DFT results

At the r²SCAN level, ordered Mg0.5Cd0.5Se (R3m) (uniaxial strain ε = -2.4% along [0001]) shows a volume of 27 A^3/atom.

At the DFT-LDA level, AlBN2 (P-4m2) (under 7.5 GPa pressure) shows a volume of 8 A^3/atom.

At the GGA-PBEsol level, CuInSn (F-43m) shows a lowest Γ-point phonon frequency excluding acoustic modes (imaginary reported as negative) of 120.6 1/cm, an electron-phonon coupling constant λ of 0.415 and an electron mean free path at 300 K of 13.39 nm.

According to HSE12s, LaScP2 (P4/mmm) has a lowest Γ-point phonon frequency excluding acoustic modes (imaginary reported as negative) of 22.58 1/cm.